Calculated properties

With RPBE on r2SCAN geometries, we obtain for one impact of a neutral 25 eV Cl atom on uncovered (-111) face of HfO2 in the monoclinic phase (incident along the normal, aimed at a point 0.1 Å from the highest Hf atom, on a line that passes 1.69 Å from O at the top and 0.10 Å from Hf 0.9 Å below the top, slab at 0 K, at the moment of the greatest force on the projectile) (remark: not checked against measurements; one trajectory, not a mean) a potential energy (relative to the slab at rest and the projectile far away) of 21.34 eV. Calculations on the dissociative (e,2e) ionization of gas-phase HfCl3(NH3) to NH3⁺ and neutral HfCl3 with r2SCAN-D4//ωB97X-D3(BJ) (remark: not checked against measurements) yield a thermochemical threshold energy at 0 K of 10.94 eV. With harmonic transition-state theory on r2SCAN+rVV10//rev-vdW-DF2, we obtain for SiFI(ads) → SiI(ads) + F(ads) on Si-terminated RhSi(011) (MnP type, axes b < a < c) (remark: the same calculation in rev-vdW-DF2 missed its lab check on barriers) a log10 of the forward rate constant in s⁻¹ (200 °C) of 6.2, a log10 of the forward rate constant in s⁻¹ (300 °C) of 7.3, a log10 of the forward rate constant in s⁻¹ (400 °C) of 8.1 and a log10 of the backward rate constant in s⁻¹ (300 °C, per site at unit coverages) of 8.1. Calculations on a C atom (in C8H21HfN2O; bonded to 2 H, N and C; one of 4 alike) of the adsorbed product of the step O-Hf(NEt2)3* + H2O → O-Hf(NEt2)2(OH)* + HNEt2 (earlier: Hf(NEt2)4 binds at O-H and loses NEt2 as HNEt2) on α-cristobalite SiO2(101) with 4.9 Q³ silanols/nm² (areal coverage of 0.61 per square nanometer) with r2SCAN ΔSCF on r2SCAN+rVV10 geometries (remark: its lab check passed, but had no case like this; the product may have lower forms) yield a core-level C 1s binding energy (from the vacuum level of the adsorbate-free surface, calibrated to one measured line) of 290.54 eV. With r²SCAN, we obtain for an O atom (bonded to 3 Ga; 3.31 Å from the defect) (the higher in coupling of 2 such) at an O vacancy holding one H (charge -1; as H on metal; the missing O was bonded to 3 Ga; nearest metals Ga at 1.7 Å, Ga at 1.9 Å, Ga at 2.3 Å, Ga at 3.4 Å and Ga at 3.6 Å) in Ga2O3 (amorphous) (remark: such values missed their lab check; a learned potential made the glass; metals trap two of the electrons, and in HSE06 such forms are almost never as stable as charge +1) a quadrupole coupling C_Q of ¹⁷O of 6.32 MHz and a field-gradient asymmetry η of 0.12. With r2SCAN+rVV10, we obtain for bismuth-doped o-HfO2 (Pbcn), dopant content 6.25% of cation sites, compensating oxygen-vacancy content 1.56% of oxygen sites (fully relaxed, single Hf30Bi2O63 SQS) a mean Bader charge of Bi of 1.99 e, a mean Bader charge of Hf of 2.73 e and a mean Bader charge of O of -1.36 e. Calculations on a Ga atom (bonded to 4 O; 3.97 Å from the defect) at an O vacancy (charge +2; the missing O was bonded to 1 In, 1 Ga and 1 Zn; nearest metals Ga at 1.9 Å, In at 2.1 Å, Zn at 2.3 Å, Zn at 3.2 Å and Zn at 3.3 Å) in amorphous In-Ga-Zn oxide (In:Ga:Zn = 1:1:4) with r²SCAN (remark: such values missed their lab check; a learned potential made the glass; includes a lasting rearrangement of the glass) yield a quadrupole coupling C_Q of ⁷¹Ga of -14.4 MHz and a field-gradient asymmetry η of 0.80. With r2SCAN with semicore states, we obtain for a Ga atom (bonded to 4 O at 1.83 to 1.93 Å) in a-InGaZnO (In:Ga:Zn = 3:1:1) (undefected host, quenched structure no. 1) (remark: such values missed their lab check; a learned potential made the glass) a quadrupole coupling C_Q of ⁷¹Ga of -18.4 MHz. With HSE06, we obtain for amorphous In-Zn-O (In:Zn = 1:5) (remark: a learned potential made the glass) a share of the highest filled state on In of 1 %, a share of the highest filled state on Zn of 19 % and a share of the highest filled state on O of 80 %. Calculations on an O atom (neighbours Ga at 1.92 Å (which has 6 O), In at 2.01 Å (5 O), In at 2.06 Å (4 O); 3.33 Å from the defect) at an O vacancy holding one H (charge -1; as H on metal; the missing O was bonded to 3 In and 1 Zn; nearest metals Zn at 1.9 Å, In at 2.2 Å, In at 2.2 Å, In at 2.8 Å and Zn at 3.5 Å) in a-InGaZnO (In:Ga:Zn = 2:1:1) with HSE06 on r2SCAN geometries (remark: such values missed their lab check; a learned potential made the glass; it may ionize in a larger cell; metals trap two of the electrons, and in HSE06 such forms are almost never as stable as charge +1) yield a quadrupole coupling C_Q of ¹⁷O of 4.34 MHz and a field-gradient asymmetry η of 0.48. Calculations on the reaction Al(CH3)3* → Al(CH3)2* + CH3* on Al-terminated RuAl(100) precovered with 2.5 acac per nm² (1.61 nm² cell, acac: acetylacetonate) with RPBE//rev-vdW-DF2 yield an energy of the transition state relative to the gas-phase reactant of 1.79 eV. Calculations on monoclinic (P21/c) Hf0.5Zr0.5O2 with Ca on 6.25% of the cation sites and compensating vacancies on 3.12% of the O sites (clamped to the polar phase's (001) plane at +2% biaxial strain, in its own lowest orientation, one quasi-random Hf15Zr15Ca2O62 cell) with PBEsol (remark: not checked against measurements) yield a shortest edge of the pseudocubic cell of 5.140 Å, a middle edge of the pseudocubic cell of 5.150 Å and a longest edge of the pseudocubic cell of 5.354 Å. Calculations on a C₃-back-bonded Si dangling bond near the polar-face interfaces of nitrided SiO2 with 4H-SiC (0.7 Å into the 4H-SiC from interface 1, the Si face, (0001), of 4H-SiC against nitrided SiO2, total charge 0, reaction: Si-H + H2O → Si-OH + H2) with HISS (remark: one path at one site in one model; not checked against measurements) yield an energy of the initial state relative to the neutral passivated site alone and H2O in the gas of 0.44 eV, an energy of the transition state relative to the neutral passivated site alone and H2O in the gas of 1.88 eV and an energy of the final state relative to the neutral passivated site alone and H2O in the gas of -0.78 eV. Calculations on the H_i defect in trigonal V2N in P-31m, no. 162 (at 1 bar H2, assuming no compound formation) with r2SCAN+rVV10 on rescaled r2SCAN geometries (remark: not checked against measurements) yield a log10 of the solubility in H atoms per host atom (100 °C) of -2.3, a log10 of the solubility in H atoms per host atom (400 °C) of -3.1 and a log10 of the solubility in H atoms per host atom (800 °C) of -3.4. With PBEsol on r2SCAN+rVV10 geometries, we obtain for a free-standing Hf0.5Zr0.5O2 slab (parent phase: monoclinic P21/c, orientation: (-111), cation layers: 5) (interleaved Hf and Zr planes, top and bottom surfaces each with 2 H2O adsorbed per 44 Å² cell) (remark: not checked against measurements; sensitive to the arrangement of H) a magnitude of the difference between its faces' vacuum levels of 0.05 eV. Calculations on PdGa5 in I4/mcm (r2SCAN structure) with r2SCAN + SOC + Boltzmann transport with a constant mean free path (remark: the same calculation in r2SCAN missed its lab check; so anisotropic that a polycrystal's value can lie far from the mean) yield an ordinary weak-field Hall coefficient at 295 K (negative if electron-like) (field along a) of 2.93 ×10⁻¹⁰ m³/C, an ordinary weak-field Hall coefficient at 295 K (negative if electron-like) (field along c) of 1.78 ×10⁻¹⁰ m³/C and an ordinary weak-field Hall coefficient at 295 K (negative if electron-like) (averaged over directions) of 2.55 ×10⁻¹⁰ m³/C.